AlN (aluminum nitride), substitutional Zr impurity at the Al site complexed with a substitutional Mg impurity at the Al site, charge -1, spin 1/2, about Cs symmetry, nucleus: Al with 4 N at 1.83 to 1.90 Å, 3.13 Å from the atom with the most spin, mean of 2 alike by HSE06 hybrid DFT (remark: the isotropic part lacks core polarization) => principal ²⁷Al hyperfine value (smallest in size) 5.26 MHz, principal ²⁷Al hyperfine value (middle in size) 5.35 MHz, principal ²⁷Al hyperfine value (largest in size) 8.47 MHz
α-aluminum oxide (space group R$\bar{3}$c, #167), substitutional Ca impurity at the Al site, charge +2, spin 3/2, about C3 symmetry, nucleus: Al with 6 O at 1.82 to 1.99 Å, 3.25 Å from the atom with the most spin, mean of 3 alike by HSE06 hybrid DFT (remark: the ground state is unsure; the isotropic part lacks core polarization) => principal ²⁷Al hyperfine value (smallest in size) -3.39 MHz, principal ²⁷Al hyperfine value (middle in size) -4.00 MHz, principal ²⁷Al hyperfine value (largest in size) -4.40 MHz